Calculated properties

vdW-DF-cx predicts that a neutral Mg vacancy (V_Mg) (next to 1 Se and 3 Te) in Mg2Zn3Se4Te (#160) (40-site supercell, all Δμ = 0 relative to the elemental phases) (remark: doubtful: it includes the strain energy of another functional's geometry) has a formation energy E_f of 2.6 eV.
DFT (LDA) predicts that a KGeTe3(001) slab (#2) (19.6 Å thick film) (remark: doubtful: it includes the strain energy of another functional's geometry) has a surface energy σ of 0.3 J/m².
PET-OMat-S (machine-learned potential) predicts that Ti3Pd2 (#123) has an average volume per atom of 16 Å³/atom.
DFT-PBEsol gives a PtIn5(100) slab (#140) (7.0 Å thick film) an electron work function of 4.1 eV.
DFT-PBEsol predicts that a neutral Al vacancy (site 5 of 5) in Ti3Ru8Al5 (I4mm) (32-atom cell) has a density of electronic states g(E) within roughly 0.4 eV on either side of the Fermi level of 0.789 states/eV per atom.
DFT-PBEsol predicts that BaAl2S4 (#125) (remark: without LO-TO splitting) has a highest Γ-point phonon frequency of 512 cm^-1.
DFT-r2SCAN gives ZrMnGe (#139) a lattice parameter a of 3.850 Å, a lattice parameter c of 14.21 Å, a crystallographic density D_x of 6.900 g cm⁻³, an average nearest-neighbor distance of 2.699 Å and a smallest interatomic separation of 2.650 Å.
DFT-r2SCAN predicts that an Al2Ge2O7(010) slab (#14) (4.8 Å thick film) has an E_vac − E_VBM of 7.9 eV.
PET-OMat-S (machine-learned potential) predicts that a neutral N vacancy (V_N) in Hf3SnN2 (#194) (36-site supercell, all Δμ = 0 relative to the elemental phases) has a formation energy E_f of 3.4 eV.
HISS+SOC gives a (001)-oriented film of Mg4PdBi (thickness ≈ 10 Å, indices referred to the ordered cell, In substituted for the outermost Mg) an electron work function of 3.9 eV.
DFT (LDA) predicts that substitutional Mo on the Ta site (Mo_Ta) in TaFe4Zn (#216) (substituted fraction x = 1/4) has a density of electronic states g(E) within roughly 0.4 eV on either side of the Fermi level of 0.998 states/eV per atom, a spin polarization P close to the Fermi level of -15.41 %, a total magnetization of the cell of 18.71 Bohr magnetons and a maximum site-projected spin moment of 1.322 Bohr magnetons.
Experimentally, undoped BaSi2 (orthorhombic, BaSi2 type, Pnma) has a band gap of 1.3 eV (300 K, indirect; one of two listed values). r2SCAN+rVV10 gives substitutional Ni on the Si site (Ni_Si) (site 2 of 3) in orthorhombic BaSi2 (#62) (substituted fraction x = 1/16) a calculated max. energy gap near E_F of 0.280 eV and a calculated HOMO-LUMO gap of 0.000 eV.